Calculated properties

We ran PBEsol on wurtzite InN (space group P6₃mc, hexagonal) (+1.5% shear strain between [1-100] and [0001]) and found that its strain energy is 0.508 meV per atom and its shear stress σ_s is 0.702 GPa. We ran r2SCAN on the magnesium cadmium tin sulfide MgCdSnS₃ (space group P3m1, trigonal) (+1% biaxial strain in the (11-20) plane, other dimensions held) and found that its strain energy is 2.170 meV per atom and its ⟨σ_∥⟩ (tension positive) is 1.616 GPa.